Calculated properties

We ran r2SCAN on a (0001)-oriented Ti2TaAu2N2 surface (P63/mmc) (remark: on (0001), next to Au) and found that its r2SCAN H2O(g) dissociative chemisorption barrier is 1.50 eV, its energy barrier for H2O dissociation from the molecularly adsorbed state (r²SCAN) is 1.77 eV, its r2SCAN TS energy for H2O dissociation relative to the gas-phase molecule and clean surface is 1.50 eV and its final-state energy for H2O dissociation onto adjacent sites (r2SCAN) is 1.11 eV. We ran r2SCAN on the (112) surface of Co3Ir4Al (P4/mmm) (remark: on (112), with the saddle 0.01 eV below the gas) and found that its r2SCAN H2O(g) dissociative chemisorption barrier is 0.00 eV. We ran r2SCAN on the (0001) surface of Hf3InGaB3 (P321) (remark: on (0001), O next to In, H to Ga) and found that its r2SCAN H2O(g) dissociative chemisorption barrier is 0.66 eV, its energy barrier for H2O dissociation from the molecularly adsorbed state (r²SCAN) is 0.92 eV, its r2SCAN TS energy for H2O dissociation relative to the gas-phase molecule and clean surface is 0.66 eV and its final-state energy for H2O dissociation onto adjacent sites (r2SCAN) is -0.19 eV. When the (001) surface of In36GaBi35O (Cm) is calculated with r2SCAN (remark: on the first side of (001), with the saddle 0.18 eV below the gas), the r2SCAN H2O(g) dissociative chemisorption barrier is 0.00 eV. When a (001)-oriented Ba3Sn2RuO9 surface (P4/mmm) is calculated with r2SCAN (remark: on the SnO2 side of (001), with the saddle 0.78 eV below the gas), the r2SCAN H2O(g) dissociative chemisorption barrier is 0.00 eV. We ran r2SCAN on a (001)-oriented Y2RhGe6 surface (Cmce) (remark: on (001), next to Ge) and found that its r2SCAN H2O(g) dissociative chemisorption barrier is 0.15 eV, its energy barrier for H2O dissociation from the molecularly adsorbed state (r²SCAN) is 0.42 eV, its r2SCAN TS energy for H2O dissociation relative to the gas-phase molecule and clean surface is 0.15 eV and its final-state energy for H2O dissociation onto adjacent sites (r2SCAN) is -0.66 eV. We ran r2SCAN on a (100)-oriented Ga6Ge2BiAs3 surface (Cm) (remark: on the GaAs side of (100), O next to Ga, H to As) and found that its r2SCAN H2O(g) dissociative chemisorption barrier is 0.37 eV, its energy barrier for H2O dissociation from the molecularly adsorbed state (r²SCAN) is 0.96 eV, its r2SCAN TS energy for H2O dissociation relative to the gas-phase molecule and clean surface is 0.37 eV and its final-state energy for H2O dissociation onto adjacent sites (r2SCAN) is -0.46 eV. We ran r2SCAN on a (0001)-oriented Zr3Sn2C2 surface (R-3m) (remark: on (0001), next to Sn) and found that its r2SCAN H2O(g) dissociative chemisorption barrier is 0.37 eV, its energy barrier for H2O dissociation from the molecularly adsorbed state (r²SCAN) is 0.57 eV, its r2SCAN TS energy for H2O dissociation relative to the gas-phase molecule and clean surface is 0.37 eV and its final-state energy for H2O dissociation onto adjacent sites (r2SCAN) is -0.34 eV. We ran r2SCAN on a (0001)-oriented Hf3Pb2C2 surface (P-3m1) (remark: on (0001), next to Pb) and found that its r2SCAN H2O(g) dissociative chemisorption barrier is 1.72 eV, its energy barrier for H2O dissociation from the molecularly adsorbed state (r²SCAN) is 1.82 eV, its r2SCAN TS energy for H2O dissociation relative to the gas-phase molecule and clean surface is 1.72 eV and its final-state energy for H2O dissociation onto adjacent sites (r2SCAN) is 1.38 eV. We ran r2SCAN on the (001) surface of Ta3Co2Au3 (P2/m) (remark: on (001), next to Au) and found that its r2SCAN H2O(g) dissociative chemisorption barrier is 1.47 eV, its energy barrier for H2O dissociation from the molecularly adsorbed state (r²SCAN) is 1.72 eV, its r2SCAN TS energy for H2O dissociation relative to the gas-phase molecule and clean surface is 1.47 eV and its final-state energy for H2O dissociation onto adjacent sites (r2SCAN) is 1.11 eV. We ran r2SCAN on a (11-20)-oriented LaY2In3O9 surface (P63cm) (remark: on (11−20), with the saddle 0.71 eV below the gas) and found that its r2SCAN H2O(g) dissociative chemisorption barrier is 0.00 eV. We ran r2SCAN on the (110) surface of half-Heusler MgCuSb (F-43m) (remark: on (110), with the saddle 0.24 eV below the gas) and found that its r2SCAN H2O(g) dissociative chemisorption barrier is 0.00 eV. We ran r2SCAN on a (0001)-oriented WRu surface (P-3m1) (remark: on (0001), next to Ru) and found that its r2SCAN H2O(g) dissociative chemisorption barrier is 0.48 eV, its energy barrier for H2O dissociation from the molecularly adsorbed state (r²SCAN) is 0.88 eV, its r2SCAN TS energy for H2O dissociation relative to the gas-phase molecule and clean surface is 0.48 eV and its final-state energy for H2O dissociation onto adjacent sites (r2SCAN) is -0.67 eV. When the (001) surface of Pb2MgZn7Sn2O8 (P1) is calculated with the study of a molecule's splitting in DFT (r2SCAN, on a path from the gas that only a learned potential relaxed) (remark: on the MgO side of (001)), the r2SCAN H2O(g) dissociative chemisorption barrier is 0.00 eV. When a (001)-oriented Ir4GaGe3 surface (Pm) is calculated with r2SCAN (remark: on the Ga side of (001), with the saddle 0.08 eV below the gas), the r2SCAN H2O(g) dissociative chemisorption barrier is 0.00 eV. We ran r2SCAN on a (0001)-oriented Mg2Ti3N2 surface (P63/mmc) (remark: on (0001), nearest to Mg) and found that its r2SCAN H2O(g) dissociative chemisorption barrier is 0.24 eV, its energy barrier for H2O dissociation from the molecularly adsorbed state (r²SCAN) is 0.61 eV and its r2SCAN TS energy for H2O dissociation relative to the gas-phase molecule and clean surface is 0.24 eV.